Calculated properties

Q: What does G0W0@ωB97X-D3(BJ)//ωB97X-D3(BJ) give for gaseous Pt(CO)2(py) (name: dicarbonyl(pyridine)platinum) (remark: not checked against measurements)?
A: The BE of occupied level 13 (levels counted from the highest, degeneracies grouped) is 15.1 eV, the BE of occupied level 14 (levels counted from the highest, degeneracies grouped) is 15.6 eV, the BE of occupied level 15 (levels counted from the highest, degeneracies grouped) is 16.0 eV, the BE of occupied level 16 (levels counted from the highest, degeneracies grouped) is 16.9 eV, the BE of occupied level 17 (levels counted from the highest, degeneracies grouped) is 17.0 eV and the BE of occupied level 18 (levels counted from the highest, degeneracies grouped) is 18.1 eV.

Q: What does G0W0@ωB97X-D3(BJ)//ωB97X-D3(BJ) give for gaseous As(SiMe3)Cl2 (name: dichloro(trimethylsilyl)arsine) (remark: not checked against measurements)?
A: The BE of occupied level 13 (levels counted from the highest, degeneracies grouped) is 22.4 eV, the BE of occupied level 14 (levels counted from the highest, degeneracies grouped) is 23.4 eV, the BE of occupied level 15 (levels counted from the highest, degeneracies grouped) is 24.6 eV and the BE of occupied level 16 (levels counted from the highest, degeneracies grouped) is 25.6 eV.

Q: What does G0W0@ωB97X-D3(BJ)//ωB97X-D3(BJ) give for gaseous BCl2(NHtBu) (name: (tert-butylamino)dichloroborane)?
A: The BE of occupied level 13 (levels counted from the highest, degeneracies grouped) is 15.8 eV, the BE of occupied level 14 (levels counted from the highest, degeneracies grouped) is 15.8 eV, the BE of occupied level 15 (levels counted from the highest, degeneracies grouped) is 16.6 eV, the BE of occupied level 16 (levels counted from the highest, degeneracies grouped) is 17.9 eV and the BE of occupied level 17 (levels counted from the highest, degeneracies grouped) is 19.3 eV.

Q: What does G0W0@ωB97X-D3(BJ)//ωB97X-D3(BJ) give for gaseous Co(iPr-amd) (name: (N,N'-diisopropylacetamidinato)cobalt) (remark: not checked against measurements)?
A: The BE of occupied level 13 (levels counted from the highest, degeneracies grouped) is 10.9 eV, the BE of occupied level 14 (levels counted from the highest, degeneracies grouped) is 11.0 eV, the BE of occupied level 15 (levels counted from the highest, degeneracies grouped) is 11.8 eV, the BE of occupied level 16 (levels counted from the highest, degeneracies grouped) is 11.8 eV, the BE of occupied level 17 (levels counted from the highest, degeneracies grouped) is 12.2 eV and the BE of occupied level 18 (levels counted from the highest, degeneracies grouped) is 12.5 eV.